Simulation summary

With r²SCAN, we obtain for Cs2Na3LiBiAs in Pm a lowest ω_opt(Γ) (< 0 if imaginary) of 26.55 cm⁻¹.

With rVV10, we obtain for the mercury tin sulfide HgSnS2 in P63mc a lowest ω_opt(Γ) (< 0 if imaginary) of 12.88 cm⁻¹.

Calculations on the silver gold sulfide AgAuS2 in C2/m with HSE06+D3(BJ) yield a lowest ω_opt(Γ) (< 0 if imaginary) of 37.24 cm⁻¹.

Calculations on the zinc lead phosphide ZnPbP2 in I-42d ((001)-plane biaxial strain: +3%, cell clamped out of plane) with DFT-LDA yield a lowest ω_opt(Γ) (< 0 if imaginary) of 68.57 cm⁻¹.

Calculations on SrCaNI in R3m with PET-MAD-S 1.6 (machine-learned potential) yield a lowest ω_opt(Γ) (< 0 if imaginary) of 71.76 cm⁻¹, a Tr(κL)/3 at 300 K of 2.907 W/mK, a κL perpendicular to c at 300 K of 3.270 W/mK, a c-axis phonon thermal conductivity κph at T = 300 K of 2.180 W/mK and an average κL at 300 K (isotopically pure) of 2.911 W/mK.

With r²SCAN, we obtain for Sc2SiGe in Amm2 a lowest ω_opt(Γ) (< 0 if imaginary) of 152.9 cm⁻¹.

Calculations on the indium gallium antimonide InGa2Sb3 in I-4m2 (under 3 GPa pressure) with GGA-PBEsol yield a lowest ω_opt(Γ) (< 0 if imaginary) of 33.61 cm⁻¹, a Tr(κL)/3 at 300 K of 9.865 W/mK, a κL perpendicular to c at 300 K of 10.81 W/mK and an average κL at 300 K (isotopically pure) of 9.957 W/mK.

With r²SCAN, we obtain for In5PAs4 in I-4m2 a lowest ω_opt(Γ) (< 0 if imaginary) of 45.22 cm⁻¹.

With optB88-vdW, we obtain for CdAlSbSe in R3m ((0001)-plane biaxial strain: -3%, cell clamped out of plane) a lowest ω_opt(Γ) (< 0 if imaginary) of 39.02 cm⁻¹.

Calculations on Al4PAs2Sb in Pmm2 with PET-MAD-S 1.6 (machine-learned potential) yield a lowest ω_opt(Γ) (< 0 if imaginary) of 72.60 cm⁻¹, a Tr(κL)/3 at 300 K of 32.18 W/mK and an average κL at 300 K (isotopically pure) of 32.52 W/mK.

Calculations on the Y-Ru-Ni-Zn compound Y2RuNiZn in Imm2 with HSE yield a lowest ω_opt(Γ) (< 0 if imaginary) of 88.10 cm⁻¹.

With PET-OMAD-S (machine-learned potential), we obtain for the strontium nickel fluoride SrNiF6 in R-3m (under 16 GPa pressure) a lowest ω_opt(Γ) (< 0 if imaginary) of -109.2 cm⁻¹.

With HSE, we obtain for Cs2SeI4 in I4/mmm a lowest ω_opt(Γ) (< 0 if imaginary) of 18.25 cm⁻¹.

With PET-OMat-S (machine-learned potential), we obtain for Be2Si2P3As in C2 a lowest ω_opt(Γ) (< 0 if imaginary) of 157.5 cm⁻¹.

With rVV10, we obtain for TaS2IBr in P-1 a lowest ω_opt(Γ) (< 0 if imaginary) of 60.94 cm⁻¹.

With r²SCAN, we obtain for the Ni-Cu-Al compound NiCuAl in Cmcm a lowest ω_opt(Γ) (< 0 if imaginary) of 82.69 cm⁻¹.

Calculations on Sc6P3TeSe2 in C2/m with SevenNet-0 (machine-learned potential) yield a lowest ω_opt(Γ) (< 0 if imaginary) of 97.12 cm⁻¹.

With HSE, we obtain for the Ca-Mg-Ag-Eu compound CaMgAgEu in F-43m (remark: not the ground state) a lowest ω_opt(Γ) (< 0 if imaginary) of 53.07 cm⁻¹.

Calculations on the lanthanum yttrium sulfide La3YS8 in P1 with GGA-PBEsol yield a lowest ω_opt(Γ) (< 0 if imaginary) of 57.13 cm⁻¹, a ⟨ε∞⟩ of 7.488 and a static refractive index n(0) averaged over directions of 2.736.

With r2SCAN+D3(BJ), we obtain for the hafnium titanium selenide HfTiSe4 in P2/m ((100) in-plane biaxial strain of +1%) a lowest ω_opt(Γ) (< 0 if imaginary) of -42.13 cm⁻¹.

Calculations on Zn5S4Te in P3m1 ([1-100] axis strained uniaxially by -3%) with HSE yield a lowest ω_opt(Γ) (< 0 if imaginary) of 22.75 cm⁻¹.

With HSE, we obtain for the calcium cadmium zinc sulfide CaCd2ZnS4 in R3m a lowest ω_opt(Γ) (< 0 if imaginary) of 28.28 cm⁻¹.

Calculations on KNaSbH in P3m1 with GGA-PBEsol yield a lowest ω_opt(Γ) (< 0 if imaginary) of 54.10 cm⁻¹, a ⟨ε∞⟩ of 6.271 and a static refractive index n(0) averaged over directions of 2.504.

Calculations on In3SbTe2 in Immm (at 1.5 GPa) with GGA-PBEsol yield a lowest ω_opt(Γ) (< 0 if imaginary) of 42.44 cm⁻¹.

With GGA-PBEsol, we obtain for the iron cobalt nitride Fe7CoN2 in I4/mmm a lowest ω_opt(Γ) (< 0 if imaginary) of 73.18 cm⁻¹.

Calculations on Sc2SSe2 in R-3m with r2SCAN+D3(BJ) yield a lowest ω_opt(Γ) (< 0 if imaginary) of 68.67 cm⁻¹.

With PET-OMat-S (machine-learned potential), we obtain for the zirconium tungsten molybdenum silicide ZrW2MoSi8 in Pmmm a lowest ω_opt(Γ) (< 0 if imaginary) of 131.1 cm⁻¹.

With r2SCAN+D3(BJ), we obtain for Bi2S2Te in C2/m a lowest ω_opt(Γ) (< 0 if imaginary) of 44.29 cm⁻¹.

With PET-MAD-S 1.6 (machine-learned potential), we obtain for the barium strontium hafnium oxide Ba2SrHf2O7 in I4/mmm a lowest ω_opt(Γ) (< 0 if imaginary) of 36.07 cm⁻¹.

With GGA-PBEsol, we obtain for CaMnCr4Se8 in F-43m a lowest ω_opt(Γ) (< 0 if imaginary) of 73.22 cm⁻¹.

Calculations on the indium gallium aluminum antimonide In2GaAlSb4 in Pm with GGA-PBEsol yield a lowest ω_opt(Γ) (< 0 if imaginary) of 28.46 cm⁻¹.

With GGA-PBEsol, we obtain for the barium lead tin telluride BaPb2SnTe4 in P4/mmm a lowest ω_opt(Γ) (< 0 if imaginary) of -30.84 cm⁻¹.